Calculated properties

With r2SCAN+rVV10, we obtain for the etch step (*Si)3Si• + FNO(g) → (*Si)3SiF + NO(g) (the dangling bond taking F from FNO) on Si(111):H (1 H per top Si) (1.15 nm² surface cell) (remark: not checked against measurements; other bonds change too) an E(separated products) − E(separated reactants) of -2.89 eV, an energy change on forming the adsorbed products from the separated reactants of -3.55 eV and an energy required to desorb the volatile reaction product of 0.66 eV.
With DD-PBE0 on HSE06 geometries, we obtain for a Co_i center in wurtzite gallium nitride (charge +2, spin 3/2, about C3v symmetry, nucleus: N with 4 Ga at 1.98 to 2.00 Å, 2.41 Å from the atom with the most spin, mean of 3 alike) an isotropic hyperfine parameter A_iso of ¹⁴N of 4.84 MHz, a dipolar hyperfine coupling T of ¹⁴N (A∥ = A_iso + 2T) of 1.20 MHz, a ¹⁴N NQCC of -0.65 MHz and a Voronoi spin population of the atom of 0.051 electrons.
With r2SCAN+rVV10//rev-vdW-DF2, we obtain for the reaction step from Al(CH3)2* and RuCl4* to Al(CH3)2Cl* and RuCl3* on the Ru(0001) facet (remark: the same calculation in rev-vdW-DF2 missed its lab check; only an estimate, as no saddle converged) a barrier height from the separately adsorbed reactants of 0.50 eV.
Calculations on a full inhibitor layer of aniline (bound by aniline → C6H6N* + ½ H2) on TiN(100) (clean surface) (1.78 nm² supercell, coverage of 4.5 molecules/nm²) with r2SCAN+rVV10 (remark: this method missed its lab check on layers' densities and losses; its electronic state is in doubt) yield a mean reaction energy per molecule of -1.20 eV and a ΔE_r of re-attaching the weakest-held molecule of -1.11 eV.
With hybrid DFT (HSE06), we obtain for a Ga vacancy plus added H near the amorphous SiO2/amorphous InGaZnO4 interface (2.6 Å into the a-InGaZnO4 from interface 1) (remark: one site in one model; a metastable level; includes a wider rearrangement of the stack; this method missed its lab check) a defect level (-1/-2) above E_V of a-InGaZnO4 of 1.30 eV.
Calculations on perovskite SrTiO3 with 1 Ti replaced by Hf in a supercell of 4 formula units ((001) film coherently strained to SrMoO3, space group P1, pseudocubic axes a ≤ b, single domain, 0 K, constant strain) with r2SCAN+rVV10 with its own Born charges and ε∞ (remark: this method missed its lab check; for one orientation of the dopants; the cell is polar, so this may be a frozen ferroelectric's response; omits the quantum motion that keeps real SrTiO3 non-polar) yield a static relative permittivity along the a axis of 75.4, a static dielectric tensor component ε_bb of 80.2 and a static ε_r along c of 51.0.
With r2SCAN+rVV10, we obtain for a single Cu adatom on Cu(111) with Mg in a quarter of its top layer (remark: the added element's arrangement is assumed) a shortest interatomic distance to Cu at the equilibrium adsorption site (lowest in energy) of 2.35 Å, a perpendicular height over the clean surface's highest atom, in the most favorable site of 1.11 Å, a net atomic charge from Bader analysis at the most stable site of -0.33 e and an adatom local spin magnetic moment, magnitude, by Hirshfeld analysis at the energetically most favorable site of 0.00 Bohr magnetons.
Calculations on a C atom (in C3H9Si; bonded to 3 H and Si; one of 3 alike) of the adsorbed product of the step SiMe3Cl → SiMe3* + Cl* on pristine monoclinic HfO2(-111) (adsorbate coverage of 0.76 per nm²) with r2SCAN ΔSCF on r2SCAN+rVV10 geometries (remark: its lab check passed, but had no case like this; the product may have lower forms) yield an E_B(C 1s) (adsorbate-free surface E_vac = 0, calibrated to one experimental line) of 289.08 eV.
With r2SCAN+rVV10, we obtain for the reaction O-H* + Ti(OiPr)4 → O-Ti(OiPr)3* + iPrOH (first ligand exchange) on hydroxylated bixbyite In2O3(111) with 3.4 bridging OH/nm² (1.78 nm² surface cell) (remark: this method missed its lab check on barriers) an activation energy from the adsorbed state of 0.42 eV, an energy of the transition state above the separated reactants of -1.95 eV, a reverse barrier height with respect to the products in their adsorbed state of 0.98 eV and an overall reaction barrier, maximum energy rise from any state to a subsequent state, including product desorption of 1.50 eV.
Calculations on wz-AlN with a cation-site Sc concentration of 25% ((0001) film under -2% biaxial strain, one quasirandom Al36Sc12N48 supercell, lowest of the unconstrained polarization-reversal paths found, 48 f.u. reversed) with r2SCAN+rVV10 (remark: not checked against measurements) yield an energy barrier for polarization reversal of 87.3 meV per formula unit.
Calculations on gaseous Ga(OMe) (name: methoxogallium) with binary-encounter-Bethe (BEB) theory on Hartree-Fock orbitals with an ωB97M-V threshold (remark: not checked against measurements) yield an electron-impact total ionization cross section (TICS) at 70 eV of 7.49 Å², an electron-impact total ionization cross section (TICS) at 100 eV of 7.41 Å², an electron-impact total ionization cross section (TICS) at 200 eV of 6.14 Å², an electron-impact total ionization cross section (TICS) at 500 eV of 3.85 Å² and an electron-impact total ionization cross section (TICS) at 1000 eV of 2.44 Å².
With r2SCAN+rVV10, we obtain for the reaction Si-O + H2 → Si-H + H-O of one molecule with one Si-O bond in HfSiO4 with an amorphous structure (one scissile bond (1.62 Å, chosen for a low TS), attacked Si center bound to 4 O, leaving-group O to 1 Si and 2 Hf at 98° and 155° to the scissile bond) (remark: this method missed its lab check on reaction energies; a learned potential made the glass; other bonds change too; the search is unsure in glasses with a metal; the attacked bond doesn't fully break) a G(products) − G(reactants) at 25 °C with each gas at 1 bar of 1.33 eV, a G(products) − G(reactants) at 400 °C with each gas at 1 bar of 1.82 eV and a G(products) − G(reactants) at 900 °C with each gas at 1 bar of 2.50 eV.
Calculations on Au3Cd (Pm-3m) ((111) top surface, current in that plane and perpendicular to [10-1], single crystal with fully diffuse surfaces) with r2SCAN + a Boltzmann size-effect model (remark: not checked against measurements; its bulk resistivity comes from a calculation that missed its lab check) yield a resistivity of a 5 nm wide square wire at 295 K of 24.0 μΩ cm, a resistivity of a 10 nm wide square wire at 295 K of 15.0 μΩ cm and a resistivity of a 20 nm wide square wire at 295 K of 10.5 μΩ cm.
With DFT (PBEsol), we obtain for the band of the umbrella of SiH3 bonded to Ge (one mode per cell) at the reacting site after the step SiH4(g) → SiH3* + H* (at two bonded surface atoms (bare Ge and bare Ge)) on otherwise H-saturated Ge(110) surface (cell area 1.4 nm²) (remark: the product may have lower forms) a harmonic wavenumber of 796 1/cm.
With HSE06 on r2SCAN geometries, we obtain for a Ga atom (neighbours O at 1.82, 1.83, 1.87 and 1.97 Å; nearest metal Ga at 2.98 Å; 4.3 Å from the defect) at an O vacancy (charge +1; the missing O was bonded to 1 In and 3 Zn; nearest metals In at 1.9 Å, Zn at 2.3 Å, Zn at 2.3 Å, Zn at 2.5 Å and Ga at 3.8 Å) in low-density a-InGaZnO4 (ρ = 5.24 g/cm³) (remark: not checked against measurements; a learned potential made the glass; this method's Ga and In couplings were 30 to 70% too small in two measured radicals; the isotropic part lacks core polarization; this form is never the stable one in HSE06) an isotropic average Tr(A)/3 of the ⁶⁹Ga hyperfine tensor of 48.4 MHz, a principal ⁶⁹Ga hyperfine coupling constant of smallest magnitude of 46.2 MHz, an intermediate-magnitude principal value of the ⁶⁹Ga hyperfine tensor of 47.3 MHz and a ⁶⁹Ga hyperfine principal value (largest in magnitude) of 51.7 MHz.
Calculations on CoOCl⁺ formation from gas-phase CoOCl2 (e⁻ + CoOCl2 → CoOCl⁺ + Cl + 2e⁻) with B2GP-PLYP-D3(BJ)//ωB97X-D3(BJ) (remark: not checked against measurements; a ground state's spin is unsure; spin-contaminated; an electronic state is unsure) yield a thermodynamic threshold energy at 0 K of 13.00 eV.
Calculations on an O vacancy holding one H in amorphous In-Ga-Zn oxide (In:Ga:Zn = 1:4:1) (Fermi level at the conduction band minimum, against ½O2 and ½H2) with hybrid DFT (HSE06) (remark: a learned potential made the glass; not checked against measurements; some of its traps are shallow in r2SCAN, and may ionise in a larger cell) yield a standard deviation of the formation energy over sites, charge state -1 of 0.41 eV.
With r2SCAN-D4//ωB97X-D3(BJ), we obtain for gaseous ZrCl2Br (name: bromodichlorozirconium) (remark: not checked against measurements; a ground state's spin is unsure) an EA_adiab of 1.34 eV and an anion VDE of 1.43 eV.
Calculations on the reaction Ir(EtCp)(cod)(g) + 15 HCOOH(g) → Ir(s) + 30 CO(g) + 51/2 H2(g) (cod: 1,5-cyclooctadiene) with RPBE//rev-vdW-DF2 (remark: this method missed its lab check, putting depositions too far uphill) yield an electronic reaction energy ΔE_r of 31.83 eV, a reaction free energy at 200 °C with each gas at 1 bar of -1.20 eV, a reaction free energy at 300 °C with each gas at 1 bar of -6.70 eV and a reaction free energy at 400 °C with each gas at 1 bar of -12.24 eV.
Calculations on cubic ReO3 (Pm-3m) (r2SCAN structure) with r2SCAN + SOC + Boltzmann transport with a constant relaxation time (remark: the same calculation in r2SCAN missed its lab check on Hall coefficients for a constant mean free path) yield a low-field Hall coefficient R_0 at T = 295 K of -2.53 ×10⁻¹⁰ m³/C.
With B2GP-PLYP-D3(BJ)//ωB97X-D3(BJ), we obtain for the gas-phase dissociative electron attachment e⁻ + GeMe2(SiH3) → GeMe(SiH3) + CH3⁻ (remark: not checked against measurements) a thermodynamic threshold energy at 0 K of 2.30 eV.
Calculations on GaAs (F-43m) with Ge on 6.25% of the As sites (1.4×10²¹ cm⁻³) (periodic array of neutral dopants, at the undoped r2SCAN lattice, no spin-orbit coupling) with LAK on r2SCAN geometries (remark: not checked against measurements) yield an ε_v − ε_F for the undoped host with a jellium background at matched hole concentration of 0.340 eV.
With LAK on r2SCAN geometries, we obtain for germanium (space group Fd-3m) substitutionally doped with tellurium to 3.4×10²⁰ atoms/cm³ (0.781 atomic percent) (neutral dopants in a periodic supercell, undoped r2SCAN lattice parameters, without SOC, CBM taken at L) (remark: not checked against measurements; its carriers are neither clearly free nor bound) a ΔE_V on doping (host-core aligned) of -0.046 eV, a valence-band-edge spectral weight after doping of 99 %, a Te share of the VB edge of 1.0 %, a shift of the conduction band minimum on doping, referenced to the host atomic cores of -0.077 eV, a CBM spectral weight of 91 % and an atom-projected weight of Te at the conduction band edge E_C of 2.3 %.
Calculations on Mg on C's site in 3C-SiC (F-43m) with DD-RSH-CAM yield a (3+/4+) CTL above the VBM of 0.89 eV, a (3+/4+) CTL below the CBM of 1.55 eV, a (0/+) CTL above the VBM of 1.98 eV and a (0/+) CTL below the CBM of 0.46 eV.